Computed values

## YSc₃In₂N₆ [P3m1, No. 156], +1.5% biaxial strain in the (10-10) plane
PBEsol results
mean atomic volume: 12.4 Å³ per atom

## MgCd₃Zn₂Se₆ [P3m1, No. 156]
PBEsol results
formation enthalpy: -0.69 eV/atom

## Pt₂CuGa₂ [P3̄m1, No. 164]
SCAN results
D(E) averaged from about 0.2 eV below to about 0.2 eV above E_F: 0.360 states/eV per atom

## Y₂PdSn₃ [Cm, No. 8]
r2SCAN+SOC results
mean atomic volume: 24.2 Å³ per atom

## BeCd₂S₃ [P3m1, No. 156]
r2SCAN results
static k value: 9.9

## BaBi2O4 [Cmcm]
evGW0@PBEsol results
calculated smallest direct gap: 2.066 eV

## HgSiS [Pmn2₁, No. 31]
PET-OMAD-S (machine-learned potential) results
remark: without LO-TO splitting
highest Γ-point phonon frequency: 357 1/cm

## Tl2Ga2S3Te [P3m1], at 2 GPa
r2SCAN+D3(BJ) results
remark: without LO-TO splitting
highest Γ-point phonon frequency: 289 1/cm

## AlPS₄ (aluminum thiophosphate) [I4̄, No. 82], +0.5% biaxial strain in the (001) plane
PET-OMat-S (machine-learned potential) results
energy relative to the unstrained structure: 0.059 meV/atom
average in-plane normal stress (+ tensile, − compressive): 0.079 GPa

## BaMgOPo [P6₃mc, No. 186], +3% biaxial strain in the (0001) plane, other dimensions held
PET-MAD-S 1.6 (machine-learned potential) results
remark: without LO-TO splitting
highest Γ-point phonon frequency: 607 1/cm

## Ti₃InB₄ [Pmmm, No. 47], on the lattice of Sc3InB4
r2SCAN results
D(E) averaged from about 0.2 eV below to about 0.2 eV above E_F: 0.402 states/eV per atom

## ScPt₂Ga [P4/mmm, No. 123]
HSE06 results
D(E) averaged from about 0.2 eV below to about 0.2 eV above E_F: 0.272 states/eV per atom
average electron speed at the Fermi level: 8.388 10⁵ m/s
G_Hill: 57.12 GPa
Hill-averaged Young's modulus: 153.8 GPa
C11: 216.0 GPa
C12: 164.7 GPa